{"compound": "cyclo-CH(CH₂CH₃)CH₂CH₂CH₂CH₂CH₂ adsorbed on Mo(321)", "method": "detailed balance with unit sticking on rev-vdW-DF2", "remark": "this method missed its lab check on binding energies", "base-10 logarithm of the desorption rate constant in s⁻¹ at 200 °C": 7.3, "base-10 logarithm of the desorption rate constant in s⁻¹ at 300 °C": 9.0, "base-10 logarithm of the desorption rate constant in s⁻¹ at 400 °C": 10.2}
{"compound": "adsorbed C₆H₆ on Si-terminated tetragonal MoSi₂(112)", "method": "detailed balance with unit sticking on r2SCAN+rVV10//rev-vdW-DF2", "remark": "the same calculation in rev-vdW-DF2 missed its lab check on binding energies", "base-10 logarithm of the desorption rate constant in s⁻¹ at 200 °C": 7.6, "base-10 logarithm of the desorption rate constant in s⁻¹ at 300 °C": 9.2, "base-10 logarithm of the desorption rate constant in s⁻¹ at 400 °C": 10.3}
{"compound": "CH3CH(CH3)CHC(CH3)CH3 adsorbed on Ru(0001)", "method": "detailed balance with unit sticking on rev-vdW-DF2", "remark": "this method missed its lab check on binding energies", "base-10 logarithm of the desorption rate constant in s⁻¹ at 200 °C": 4.4, "base-10 logarithm of the desorption rate constant in s⁻¹ at 300 °C": 6.9, "base-10 logarithm of the desorption rate constant in s⁻¹ at 400 °C": 8.7}